Calculated properties

Compound  Symmetry  System  Theory  Site spin magnetisation (Voronoi-cell integration) [electrons]
baddeleyite-type hafnium(IV) oxide  -  F–Nb complex (F_i–Nb_Hf), charge -1, spin 1/2, about C1 symmetry, nucleus: Hf with 7 O at 2.05 to 2.26 Å, 3.42 Å from the atom with the most spin  PBEsol on HSE06 geometries  0.012
4H-carborundum  P63mc, no. 186  C–S complex (C_i–S_C), 4H polytype, charge +1, spin 1/2, on the hexagonal site of C, about C1 symmetry, nucleus: Si with 4 C at 1.73 to 1.89 Å, 1.73 Å from the atom with the most spin  PBEsol on HSE06 geometries  0.021